Relaxed structures from a DFT study of these cases:
- a Si vacancy with added 4 H near the interface of SiO2 on Si(001) (model 2)
- a Si vacancy near the interface of SiO2 on Si(001) (model 2)

They can include metastable forms and reference structures, such as a clean host or a free molecule. Learned potentials proposed many of the starting structures, and made any amorphous part.

A periodic cell (H10O84Si166), relaxed in HSE06:
260
Lattice="12.1738 0 0 0 12.1738 0 0.0833 -0.0539 29.9199" pbc="T T T"
H 12.106 8.165 0.069
Si 9.054 6.945 0.227
Si 7.033 10.745 0.549
Si 4.112 5.256 0.683
O 7.841 7.924 0.692
Si 0.938 0.405 0.833
O 8.607 5.57 0.947
Si 10.057 3.009 1.107
O 3.898 6.805 1.087
Si 11.151 7.751 1.109
H 3.533 1.231 1.16
Si 4.921 1.758 1.241
Si 0.016 4.1 1.237
O 2.05 11.43 1.169
Si 10.917 11.639 1.28
O 2.992 9.103 1.905
Si 7.316 8.847 1.958
Si 6.158 0.051 2.224
Si 1.135 2.339 2.301
Si 8.74 4.591 2.251
Si 4.747 3.761 2.378
Si 3.55 7.658 2.433
Si 9.928 1.149 2.495
Si 12.051 6.071 2.48
Si 10.997 9.652 2.482
Si 2.519 10.566 2.472
Si 6.744 4.277 3.546
Si 5.593 8.012 3.525
Si 7.936 0.663 3.645
Si 9.033 9.193 3.632
Si 4.362 11.5 3.623
Si 2.962 3.008 3.679
Si 1.799 6.681 3.711
Si 10.276 5.461 3.836
Si 0.639 10.223 3.84
Si 11.653 1.817 3.88
Si 6.137 6.131 4.903
Si 3.685 1.17 4.976
Si 7.315 2.482 4.994
Si 2.398 4.841 5.05
Si 4.944 9.724 5.029
Si 8.495 10.999 5.027
Si 9.641 7.355 5.051
Si 0.051 12.111 5.133
Si 10.979 3.658 5.163
Si 1.228 8.433 5.177
Si 5.493 1.838 6.348
Si 4.296 5.482 6.307
Si 1.9 0.57 6.414
Si 9.118 3.038 6.426
Si 7.861 6.708 6.41
Si 11.505 7.89 6.433
Si 3.108 9.101 6.409
Si 6.708 10.369 6.412
Si 10.338 11.547 6.406
Si 0.626 4.275 6.485
Si 6.104 0.027 7.737
Si 4.889 3.664 7.715
Si 3.684 7.274 7.741
Si 9.742 1.201 7.763
Si 1.259 2.405 7.767
Si 8.508 4.876 7.763
Si 12.149 6.091 7.814
Si 7.28 8.537 7.767
Si 10.942 9.733 7.774
Si 2.49 10.932 7.772
Si 7.924 0.597 9.114
Si 11.593 1.786 9.109
Si 3.076 3.04 9.113
Si 6.695 4.254 9.121
Si 10.327 5.463 9.149
Si 1.84 6.715 9.113
Si 5.466 7.92 9.126
Si 9.111 9.13 9.114
Si 0.627 10.336 9.101
Si 4.3 11.595 9.114
Si 2.452 4.875 10.448
Si 3.674 1.217 10.503
Si 7.287 2.4 10.472
Si 10.952 3.601 10.459
Si 6.101 6.1 10.467
Si 9.725 7.325 10.468
Si 1.233 8.539 10.487
Si 4.881 9.776 10.462
Si 8.54 10.957 10.482
Si 0.03 12.138 10.49
Si 9.122 2.969 11.807
Si 0.616 4.248 11.776
Si 4.277 5.488 11.811
Si 7.913 6.741 11.831
Si 11.54 7.952 11.821
Si 3.058 9.208 11.827
Si 6.702 10.382 11.815
Si 1.855 0.559 11.866
Si 5.482 1.823 11.888
Si 10.381 11.522 11.856
Si 1.24 2.428 13.13
Si 8.499 4.838 13.072
Si 12.127 6.083 13.08
Si 3.733 7.377 13.089
Si 9.721 1.146 13.204
Si 4.9 3.693 13.217
Si 7.367 8.619 13.187
Si 6.04 12.13 13.244
Si 11.008 9.74 13.295
Si 2.435 10.931 13.335
Si 1.822 6.789 14.271
Si 10.285 5.434 14.418
Si 11.598 1.802 14.462
Si 3.1 2.89 14.487
Si 6.764 4.294 14.544
Si 5.559 7.947 14.485
Si 7.878 0.509 14.576
Si 9.156 9.202 14.648
Si 4.292 11.44 14.717
H 2.306 5.526 14.849
Si 0.619 10.317 14.772
H 2.679 3.889 15.5
Si 7.366 2.421 15.82
Si 10.872 3.597 15.77
H 3.931 5.527 15.786
Si 6.491 6.258 15.837
Si 9.487 7.167 15.788
Si 3.674 1.166 15.941
Si 12.148 0.134 16.011
Si 1.205 8.283 15.964
Si 4.899 9.555 16.079
Si 8.493 10.98 16.138
H 1.423 5.069 16.246
O 7.992 6.721 16.413
Si 4.46 6.154 17.033
Si 0.334 4.547 17.091
Si 11.47 7.337 17.121
Si 10.098 0.256 17.242
Si 5.542 1.942 17.156
Si 9.285 2.567 17.167
Si 1.779 0.946 17.321
Si 3.267 8.228 17.252
Si 6.76 9.959 17.532
O 11.837 5.885 17.793
O 5.262 3.298 18.005
O 6.039 0.845 18.237
H 2.106 12.043 18.286
O 11.314 8.339 18.38
Si 1.431 3.055 18.479
O 9.084 3.346 18.622
Si 4.287 4.434 18.599
O 2.852 3.744 18.886
O 3.027 8.496 18.86
Si 6.031 11.612 19.015
Si 7.319 8.387 19.322
O 9.8 10.207 19.307
O 8.87 7.829 19.354
Si 10.459 11.677 19.428
O 6.283 7.129 19.49
Si 10.239 8.683 19.516
O 4.539 11.389 19.62
O 0.577 2.904 19.845
O 12.034 11.678 19.862
O 4.888 4.943 20.013
Si 8.908 3.214 20.23
O 7.074 11.715 20.254
O 7.881 2.011 20.54
Si 2.961 8.31 20.468
H 7.135 9.205 20.541
Si 5.397 6.349 20.62
O 9.648 0.155 20.668
O 2.315 0.006 20.793
O 10.35 2.907 20.882
O 1.468 7.881 20.915
O 11.007 8.587 20.916
Si 8.107 0.494 21.039
O 8.274 4.506 20.98
O 4.092 7.252 20.967
Si 3.651 11.264 20.959
Si 11.915 2.74 21.204
O 3.256 9.722 21.174
Si 0.74 12.09 21.172
Si 12.224 7.869 21.694
O 0.152 1.289 21.78
O 11.755 6.332 21.799
O 6.308 5.965 21.908
O 4.533 11.708 22.227
O 0.11 3.816 22.331
Si 7.353 4.778 22.298
O 0.641 10.958 22.289
H 7.913 0.343 22.482
O 6.599 3.409 22.747
Si 12.012 5.263 22.965
O 0.12 8.606 23.144
O 8.246 5.219 23.581
Si 12.226 10.175 23.551
O 4.984 1.559 23.741
O 1.149 5.761 23.741
Si 4.603 -0.002 23.765
O 10.717 10.711 23.803
O 10.805 5.306 24.02
Si 6.119 2.637 24.088
O 3.156 11.909 24.436
Si 9.419 4.793 24.62
O 5.721 11.38 24.603
O 9.549 3.18 24.742
O 7.336 1.862 24.838
O 0.983 10.459 24.85
O 8.212 10.626 24.786
O 3.23 5.217 25.038
O 5.602 6.35 24.96
O 6.328 8.869 24.968
Si 9.731 11.086 25.029
O 5.474 3.737 25.066
O 9.664 0.532 25.207
Si 1.648 5.397 25.215
Si 8.841 1.911 25.443
Si 6.728 10.384 25.352
Si 4.742 5.091 25.5
Si 2.385 10.968 25.489
O 0.974 3.977 25.647
Si 6.04 7.592 25.893
O 3.312 9.708 25.897
O 9.189 5.463 26.079
O 1.271 6.621 26.209
O 10.311 10.192 26.24
O 2.904 2.435 26.579
O 7.363 7.232 26.743
Si 1.378 2.906 26.799
O 0.444 1.56 26.854
O 4.845 7.899 26.933
O 2.124 11.748 26.874
O 8.789 2.205 27.027
O 6.657 10.548 26.98
O 4.744 5.145 27.115
H 3.622 2.635 27.185
Si 8.27 6.017 27.29
Si 3.728 8.992 27.295
O 12.017 8.507 27.509
Si 1.086 7.432 27.598
Si 11.125 9.877 27.587
Si 0.898 0.226 27.687
O 7.306 4.8 27.775
O 2.421 8.294 27.936
O 12.002 11.208 27.874
O 5.422 2.909 28.098
O 1.165 3.69 28.178
Si 5.771 4.498 28.161
O 5.486 0.284 28.289
O 4.423 10.037 28.33
Si 5.83 10.862 28.365
O 9.294 0.153 28.527
Si 8.877 1.715 28.547
O 9.136 6.585 28.539
O 0.912 6.281 28.74
O 10.004 9.787 28.775
Si 5.856 1.664 29.054
O 1.281 0.724 29.182
O 7.45 1.805 29.289
Si 1.306 4.798 29.321
O 9.859 2.652 29.42
O 5.48 5.121 29.612
Si 9.399 11.091 29.605
O 2.867 4.75 29.797
